Calculated properties

| Compound | Space group | Case | Method | Remark | Result | observed |
|---|---|---|---|---|---|---|
| AgRh5Se8 | I-4m2 | neutral vacancy on the Rh sublattice (VRh) (6-fold site), pure-element reservoirs, 28-atom supercell | rev-vdW-DF2 | doubtful: it includes the strain energy of another functional's geometry | defect formation energy 1.53 eV | - |
| Sn2Ge2SSe7 | Pm | substitutional Al on the Ge site (AlGe) (next to 2 S and 4 Se), site fraction 1/4 | vdW-DF2 | - | substitution energy -1.81 eV | - |
| CaLaAsSe | R3m | neutral vacancy on the Se sublattice (VSe), pure-element reservoirs, 28-atom supercell | SevenNet-0 (machine-learned potential) | - | defect formation energy 3.57 eV | - |
| (100) Co4Cu surface | I4/m | slab thickness = 8.2 Å | r²SCAN | - | work function 4.13 eV | - |
| (110) IrRh surface | Pmmn | slab thickness = 6.6 Å | HSE06 | - | density of states within about 0.2 eV of the Fermi level 0.870 states/eV per atom | - |
| (010) AgZnGaS3 surface | Cm | slab thickness = 9.5 Å | HISS | - | electron affinity 3.54 eV | - |
| NaAgF2 | R-3m | - | HSE06 | - | theoretical band gap 3.64 eV | - |
| (001) RbTiSe2 surface | C2/c | slab thickness = 11.0 Å | HSE06 | - | theoretical band gap 1.04 eV | - |
| KYbS2 | - | (11-20)-cut slab, thickness ~8 Å, Na replacing the outermost K atoms | r²SCAN | 4f levels left out | ionization potential 5.10 eV | - |
| ZrTiSe2Te2 | P2/m | - | LDA | without LO-TO splitting | top optical phonon 268 cm⁻¹ | - |
| Ti2Pd3Te8Se2 | P3m1 | neutral Ti-on-Pd antisite (site 3 of 3), 45-atom cell | HSE06+D3(BJ) | - | density of states within about 0.4 eV of the Fermi level 0.380 states/eV per atom | - |
| Hf2GeSb | R3m | substitutional Bi on the Sb site (BiSb), site fraction 1/13 | r²SCAN+SOC | - | density of states within about 0.4 eV of the Fermi level 0.477 states/eV per atom | - |
| (100) InMnF3 surface | C2/m | slab thickness = 16.2 Å | PBEsol | not the ground state | electron affinity 2.99 eV | - |
| Ca2PdAl3 | R-3m | neutral Ca vacancy, 24-atom cell | HSEsol | - | density of states within about 0.4 eV of the Fermi level 0.388 states/eV per atom | - |
| Sc2Te3 | P-1 | substitutional Bi on the Te site (BiTe) (site 1 of 6), site fraction 1/24 | SOGGA11 | - | theoretical gap between filled and empty levels 0.000 eV | - |
| (110) CoPtCu surface | P4mm | slab thickness = 5.7 Å | r²SCAN+rVV10 | - | net moment 0.76 μB per atom | - |
| (100) HfZrBi surface | Pnma | slab thickness = 11.2 Å | r²SCAN+SOC | - | work function 3.18 eV | - |
| alpha-Bi2Te3 | - | - | rev-vdW-DF2 | doubtful: the gap is so narrow that the bands may be inverted | mean electron mass 0.09 electron masses | electron mass 0.58 m_e (tetradymite, density-of-states) |
| Nb3Te4 | P63/m | substitutional I on the Te site (ITe) (6-fold site), site fraction 1/16 | PBEsol | - | density of states within about 0.4 eV of the Fermi level 0.407 states/eV per atom | - |
| LiYW2O8 | P2/c | substitutional Hg on the Li site (HgLi), site fraction 1/4 | DSH | - | theoretical widest gap near the Fermi level 4.061 eV; theoretical gap between filled and empty levels 1.504 eV; net spin moment of the cell 1 μB; largest spin moment on one atom 0.228 μB | - |
| antifluorite Mg2Ge | Fm-3m | (110) surface, 11.2 Å film | PBEsol | - | ionization potential 3.95 eV | - |
| Sc3SnN2 | P63/mmc | neutral Sn self-interstitial (Sn_i), pure-element reservoirs, 36-atom supercell | HSE06 | doubtful: it includes the strain energy of another functional's geometry | defect formation energy 6.07 eV | - |
| Ta2Mo4C3 | C2/m | neutral Mo interstitial, 27-atom cell | r²SCAN | - | largest shift of a host atom 0.415 Å | - |
| Ti3Ir2CoInGaAl | Pm | - | r²SCAN | - | net moment 0.04 μB per atom | - |
| CaSnF6 | Fm-3m | (001) surface, 12.7 Å film | r²SCAN | - | theoretical band gap 5.94 eV | - |
| Ga6AlP7 | I-4m2 | substitutional In on the Ga site (InGa) (site 1 of 3), 8.33% In substitution | HSE06 | - | theoretical widest gap near the Fermi level 2.205 eV; theoretical gap between filled and empty levels 2.205 eV | - |
| Ti5VGa6 | Immm | neutral Ga vacancy (next to 4 Ga, 6 Ti and 2 V), 36-atom cell, from the pure elements | HSE06 | doubtful: it includes the strain energy of another functional's geometry | defect formation energy 2.83 eV | - |
| Ba6Sr2Pd | Fm-3m | neutral N interstitial (N_i), 36-site supercell | PBEsol | doubtful: the moment doesn't fit the electron count, so bands are partly filled on this k-mesh | net spin moment of the cell 1.269 μB; largest spin moment on one atom 0.027 μB | - |
| Sr3Pb5O8 | Cm | - | r²SCAN+rVV10 | - | theoretical band gap 1.90 eV | - |
| TaNb2VN4 | P-6m2 | substitutional W on the vanadium site (W_V), site fraction 1/4 | MS-PBEl | - | density of states within about 0.4 eV of the Fermi level 0.117 states/eV per atom | - |
| delafossite YCuO2 | R-3m | Lu substituting for Y, 1 in 7 | SevenNet-0 (machine-learned potential) | - | substitution energy -0.28 eV | - |
| CuZn2Al | - | (100)-cut slab, ≈9-Å-thick layer with the outermost Al substituted by Au, indices in the ordered crystal's lattice basis | LDA | - | work function 5.03 eV | - |